| Crystal | Space group | System | Theory | Result |
|---|---|---|---|---|
| NbRuNiAl | F-43m | Fe_Ru, substituted fraction x = 1/8 | r2SCAN meta-GGA | unit-cell edge length a 6.080 Å; average distance from the dopant site to its 8 nearest neighbors 2.594 Å; ΔV_atom/V_atom 0.045 % |
| Fr3Ag3Sb2 | R-3m | - | r2SCAN meta-GGA | unit-cell edge length a 6.829 Å; lattice parameter c 23.42 Å |
| Ba2Sr3Ga5Sn | P-6m2 | As_Sn, substituted fraction x = 1/4 | r2SCAN meta-GGA | unit-cell edge length a 5.839 Å; lattice parameter c 10.65 Å; average distance from the dopant site to its 5 nearest neighbors 3.338 Å; ΔV_atom/V_atom -1.140 % |
| Ba2Mg3Si4 | P-1 | - | r2SCAN meta-GGA | unit-cell edge length a 4.631 Å; lattice constant b 6.469 Å; lattice parameter c 15.68 Å |
| nickel tantalate | P4_2/mnm | Ti_Ni, substituted fraction x = 1/4 | r2SCAN meta-GGA | unit-cell edge length a 4.737 Å; lattice parameter c 9.098 Å; average distance from the dopant site to its 6 nearest neighbors 2.059 Å; ΔV_atom/V_atom 0.542 % |
| Ti2NbMo5 | I4/mmm | - | r2SCAN meta-GGA | unit-cell edge length a 6.334 Å; lattice parameter c 6.324 Å |
| NbSn3S8 | P3m1 | I_S (site 3 of 8), substituted fraction x = 1/24 | r2SCAN+D3(BJ) | unit-cell edge length a 3.618 Å; lattice parameter c 24.23 Å; average distance from the dopant site to its 3 nearest neighbors 3.006 Å; ΔV_atom/V_atom 3.004 % |
| MgV2Ga4 | I4/mmm | - | r2SCAN meta-GGA | unit-cell edge length a 6.455 Å; lattice parameter c 5.172 Å |
| Mg2Cd3HgTe6 | P-4m2 | Bi_Mg, substituted fraction x = 1/8 | r2SCAN meta-GGA | unit-cell edge length a 4.683 Å; lattice parameter c 19.38 Å; average distance from the dopant site to its 4 nearest neighbors 3.060 Å; ΔV_atom/V_atom 1.692 % |
| TiNiAl2 | P4/mmm | - | r2SCAN meta-GGA | unit-cell edge length a 2.843 Å; lattice parameter c 6.845 Å |
| TaIr4Al5 | P4/mmm | Ga_Al (site 2 of 3), substituted fraction x = 1/20 | r2SCAN meta-GGA | unit-cell edge length a 2.956 Å; lattice parameter c 16.06 Å; average distance from the dopant site to its 13 nearest neighbors 2.822 Å; ΔV_atom/V_atom 0.011 % |
| TaWV2S8 | Pmm2 | Fe_V (site 1 of 2), substituted fraction x = 1/4 | rVV10 | unit-cell edge length a 3.242 Å; lattice constant b 12.17 Å; lattice parameter c 5.597 Å; average distance from the dopant site to its 6 nearest neighbors 2.352 Å; ΔV_atom/V_atom -1.580 % |